When n-type carriers in tetragonal AsBaCdF in P4/nmm is calculated with HSE06 + SOC, the Seebeck coefficient at 900 K (doping 1e+18 per cm³) is -521 μV/K, the Seebeck coefficient at 900 K (doping 1e+19 per cm³) is -326 μV/K and the Seebeck coefficient at 900 K (doping 1e+20 per cm³) is -155 μV/K. When electrons in γ-InSe in R3m is calculated with r2SCAN + SOC, the Seebeck coefficient at 900 K (doping 1e+18 per cm³) is -371 μV/K, the Seebeck coefficient at 900 K (doping 1e+19 per cm³) is -194 μV/K and the Seebeck coefficient at 900 K (doping 1e+20 per cm³) is -92 μV/K. We ran r2SCAN + SOC on p-type carriers in hexagonal O7P2Si in P63/m and found that its Seebeck coefficient at 900 K (doping 1e+18 per cm³) is 835 μV/K, its Seebeck coefficient at 900 K (doping 1e+19 per cm³) is 636 μV/K, its Seebeck coefficient at 900 K (doping 1e+20 per cm³) is 438 μV/K and its Seebeck coefficient at 900 K (doping 1e+21 per cm³) is 240 μV/K. When p-type carriers in rhombohedral AuK3Se2 in R-3c is calculated with HSE06 + SOC, the Seebeck coefficient at 900 K (doping 1e+18 per cm³) is 797 μV/K, the Seebeck coefficient at 900 K (doping 1e+19 per cm³) is 598 μV/K, the Seebeck coefficient at 900 K (doping 1e+20 per cm³) is 400 μV/K and the Seebeck coefficient at 900 K (doping 1e+21 per cm³) is 200 μV/K. When n-type carriers in tetragonal ordered ZnTe0.5S0.5 in P-4m2 is calculated with HSE06 + SOC, the Seebeck coefficient at 900 K (doping 1e+18 per cm³) is -424 μV/K, the Seebeck coefficient at 900 K (doping 1e+19 per cm³) is -234 μV/K and the Seebeck coefficient at 900 K (doping 1e+20 per cm³) is -90 μV/K. When p-type carriers in triclinic C16H20FeN14S2 in P-1 is calculated with r2SCAN + SOC (remark: The holes are so heavy that they may hop rather than move in bands, which the calculation assumes), the Seebeck coefficient at 900 K (doping 1e+18 per cm³) is 813 μV/K, the Seebeck coefficient at 900 K (doping 1e+19 per cm³) is 615 μV/K, the Seebeck coefficient at 900 K (doping 1e+20 per cm³) is 416 μV/K and the Seebeck coefficient at 900 K (doping 1e+21 per cm³) is 217 μV/K. When p-type carriers in monoclinic Ag2CdS3SeSi in Cm is calculated with r2SCAN + SOC (remark: The undoped crystal's own electrons and holes change the coefficient by 10 μV/K or more up to 10¹⁸ per cm³ at 900 K, and the second set's often at heavier doping and lower temperature too. Those values hang on the gap, and on giving electrons and holes the same relaxation time. r2SCAN usually makes a gap too narrow. HSE06 gives these bands a gap of 1.85 eV), the Seebeck coefficient at 900 K (doping 1e+18 per cm³) is 711 μV/K, the Seebeck coefficient at 900 K (doping 1e+19 per cm³) is 524 μV/K, the Seebeck coefficient at 900 K (doping 1e+20 per cm³) is 328 μV/K and the Seebeck coefficient at 900 K (doping 1e+21 per cm³) is 146 μV/K. We ran r2SCAN + SOC on n-type carriers in galena (PbS) (remark: The undoped crystal's own electrons and holes change the coefficient by 10 μV/K or more up to 10¹⁸ per cm³ at 300 K, up to 10¹⁹ at 600 K and up to 10¹⁹ at 900 K, and the second set's often at heavier doping and lower temperature too. Those values hang on the gap, and on giving electrons and holes the same relaxation time. r2SCAN usually makes a gap too narrow. HSE06 gives these bands a gap of 0.29 eV) and found that its Seebeck coefficient at 900 K (doping 1e+18 per cm³) is -11 μV/K, its Seebeck coefficient at 900 K (doping 1e+19 per cm³) is -113 μV/K and its Seebeck coefficient at 900 K (doping 1e+20 per cm³) is -154 μV/K. When n-type carriers in tetragonal CaLa2Te4 in I-42d is calculated with HSE06 + SOC, the Seebeck coefficient at 900 K (doping 1e+18 per cm³) is -676 μV/K, the Seebeck coefficient at 900 K (doping 1e+19 per cm³) is -480 μV/K, the Seebeck coefficient at 900 K (doping 1e+20 per cm³) is -296 μV/K and the Seebeck coefficient at 900 K (doping 1e+21 per cm³) is -136 μV/K. We ran HSE06 + SOC on n-type carriers in rhombohedral ordered HgTe0.8Se0.2 in R3m and found that its Seebeck coefficient at 900 K (doping 1e+18 per cm³) is -48 μV/K, its Seebeck coefficient at 900 K (doping 1e+19 per cm³) is -75 μV/K and its Seebeck coefficient at 900 K (doping 1e+20 per cm³) is -63 μV/K. When p-type carriers in orthorhombic CdNaSb in Pnma is calculated with r2SCAN + SOC (remark: The undoped crystal's own electrons and holes change the coefficient by 10 μV/K or more up to 10¹⁸ per cm³ at 300 K, up to 10¹⁹ at 600 K and up to 10²⁰ at 900 K, and the second set's often at heavier doping and lower temperature too. Those values, of which some even have their sign reversed, hang on the gap, and on giving electrons and holes the same relaxation time. r2SCAN usually makes a gap too narrow. HSE06 gives these bands a gap of 0.43 eV), the Seebeck coefficient at 900 K (doping 1e+18 per cm³) is -141 μV/K, the Seebeck coefficient at 900 K (doping 1e+19 per cm³) is -30 μV/K, the Seebeck coefficient at 900 K (doping 1e+20 per cm³) is 198 μV/K and the Seebeck coefficient at 900 K (doping 1e+21 per cm³) is 76 μV/K. We ran HSE06 + SOC on electrons in Sr2Ag2ZrS5 in C2/m and found that its Seebeck coefficient at 900 K (doping 1e+18 per cm³) is -609 μV/K, its Seebeck coefficient at 900 K (doping 1e+19 per cm³) is -416 μV/K, its Seebeck coefficient at 900 K (doping 1e+20 per cm³) is -222 μV/K and its Seebeck coefficient at 900 K (doping 1e+21 per cm³) is -58 μV/K. When electrons in MgTeO3 in Pnma is calculated with r2SCAN + SOC, the Seebeck coefficient at 900 K (doping 1e+18 per cm³) is -780 μV/K, the Seebeck coefficient at 900 K (doping 1e+19 per cm³) is -581 μV/K, the Seebeck coefficient at 900 K (doping 1e+20 per cm³) is -383 μV/K and the Seebeck coefficient at 900 K (doping 1e+21 per cm³) is -187 μV/K. When p-type carriers in monoclinic AgAuO2 in P21/c is calculated with HSE06 + SOC, the Seebeck coefficient at 900 K (doping 1e+18 per cm³) is 766 μV/K, the Seebeck coefficient at 900 K (doping 1e+19 per cm³) is 568 μV/K, the Seebeck coefficient at 900 K (doping 1e+20 per cm³) is 373 μV/K and the Seebeck coefficient at 900 K (doping 1e+21 per cm³) is 200 μV/K. We ran HSE06 + SOC on electrons in CoAs2 in P21/c and found that its Seebeck coefficient at 900 K (doping 1e+18 per cm³) is 21 μV/K, its Seebeck coefficient at 900 K (doping 1e+19 per cm³) is -34 μV/K, its Seebeck coefficient at 900 K (doping 1e+20 per cm³) is -277 μV/K and its Seebeck coefficient at 900 K (doping 1e+21 per cm³) is -163 μV/K. When p-type carriers in monoclinic Ge2O7ScY in C2 is calculated with HSE06 + SOC, the Seebeck coefficient at 900 K (doping 1e+18 per cm³) is 806 μV/K, the Seebeck coefficient at 900 K (doping 1e+19 per cm³) is 608 μV/K, the Seebeck coefficient at 900 K (doping 1e+20 per cm³) is 410 μV/K and the Seebeck coefficient at 900 K (doping 1e+21 per cm³) is 218 μV/K.